We ran r²SCAN + T-matrix and Boltzmann transport on N_O in bixbyite In2O3 (Ia-3) (charge +3, 2 unpaired electrons, N relaxed off the site, no free-carrier scattering, 1e20 defects/cm³) (remark: this method missed its lab check on dopants that give free carriers; the defect's scattering is probably a little low; leaves out scattering by the defect's spin or reorientation; rough, as an atom is too loosely held to be harmonic) and found that its phonon thermal conductivity at 300 K with defect-induced force-constant changes but no mass difference is 8.38 W/(m·K).
We ran PBE0-D3(BJ) on the gas-phase reaction ZrCl3(StBu) → ZrCl3(SH) + Me2C=CH2 and found that its imaginary frequency of the transition state (absolute value) is 482 cm⁻¹, its dTS(C-H), breaking bond is 1.157 Å, its dTS(S-C), breaking bond is 3.107 Å and its length of the incipient S-H bond at the first-order saddle point is 2.181 Å.